Computed values

[r²SCAN] ZrMn₂Zn₃ in P4/mmm, -3% biaxial strain parallel to (001): net magnetization = 0.0 μB/atom
[LAK] Mo2Au in I4/mmm, at 5 GPa: theoretical energy band gap = 0.0 eV